DFT results

## Ag2CuInS4 (I-4, tetragonal), neutral silver vacancy (site 2 of 2), 32-atom cell
PBEsol+DMFT results
largest lasting moment of a d shell in the paramagnet: 0.040 μB
largest instantaneous moment of a d shell: 0.505 μB

## HfMn2P2 (I4/mmm, tetragonal)
PBEsol+DMFT results
largest lasting moment of a d shell in the paramagnet: 0.287 μB
largest instantaneous moment of a d shell: 1.832 μB
mass enhancement of the quasiparticles: 1.329